{"compound": "V_OH defect (one H inside an O vacancy) in a-In-Si-Zn-O with In:Si:Zn = 3:1:2", "system": "in charge state -1, with hydrogen bound to three indium atoms (1.87, 1.89, 2.41 Å) and 2.59 Å from the nearest oxygen", "method": "r2SCAN meta-GGA", "remark": "a learned potential made the glass; this method's wavenumbers just missed their lab check", "frequency of the highest harmonic H mode [1/cm]": 1433, "q_Bader(H) [e]": -0.48}
{"compound": "rutile (titanium dioxide)", "system": "W_{Ti}, charge 0, spin 1, about Cs symmetry, nucleus: Ti with 6 O at 1.93 to 2.00 Å, 3.56 Å from the atom with the most spin", "method": "PBEsol on HSE06 geometries", "remark": "not checked against measurements", "e²qQ/h of ⁴⁷Ti [MHz]": -6.62}